Simulation summary

| crystal | space group | system | theory | remark | lower end of the stable charge-state range [e] |
|---|---|---|---|---|---|
| ordered AlSb0.125As0.875 | F-43m, cubic | Mo-on-Al substitution (Mo(Al)), an ordered alloy, on the 16e site with 3 As + 1 Sb neighbours at a mean 2.49 Å | HSE06 | a charge may not be stable | -1 |